{"compound": "BaIn₂O₄", "space_group": "Fd-3m", "method": "r²SCAN", "electron effective mass m* [mₑ]": 0.31}
{"compound": "Cs₂TeCl₄Br₂", "space_group": "I4/mmm", "method": "OFR2", "electron effective mass m* [mₑ]": 0.67}
{"compound": "AlGa₃PAs₂Sb", "space_group": "P1", "method": "r²SCAN", "remark": "doubtful", "electron effective mass m* [mₑ]": 0.16}
{"compound": "BaSn₂Te₃", "space_group": "P-1", "method": "LDA", "remark": "doubtful", "electron effective mass m* [mₑ]": 0.16}
{"compound": "CsK₂At₃", "space_group": "P-3m1", "method": "LDA", "electron effective mass m* [mₑ]": 0.27}
{"compound": "Ba₄Sr₃CaTe₈", "space_group": "R-3m", "method": "TM", "electron effective mass m* [mₑ]": 0.37}
{"compound": "ordered In₀.₈₇₅Ga₀.₁₂₅Se", "space_group": "Cm", "method": "HSE06+D3(BJ)", "electron effective mass m* [mₑ]": 0.13}
{"compound": "Mg₄BiSbP₂O₁₂", "space_group": "Amm2", "method": "r²SCAN", "electron effective mass m* [mₑ]": 0.86}